Within transition-state theory on HSE06-D3(BJ)//r2SCAN+rVV10, the reaction O-H* + HfCp2Me2 → O-Hf(C5H5)2Me* + CH4 (HfCp2Me2 = bis(cyclopentadienyl)dimethylhafnium) at a full inhibitor layer of trimethoxy(propyl)silane (bound by Si(nPr)(OMe)3 + H* → SiC5H13O2* + CH4O; 2.8 per nm²), less one molecule per cell, on amorphous SiO<sub>2</sub> film surface with an areal OH density of 4.1/nm² (surface cell area 1.45 nm², p = 10 Pa) (remark: not checked against measurements; one patch of a glass that a learned potential made; the slab has a lower form; with estimated vibrations) is found to have a log10 of the site-normalised net rate (s⁻¹) at 150 °C, parallel reactions not considered of -5.4, a log10 of the site-normalised net rate (s⁻¹) at 250 °C, parallel reactions not considered of -4.9 and a log10 of the site-normalised net rate (s⁻¹) at 350 °C, parallel reactions not considered of -4.6.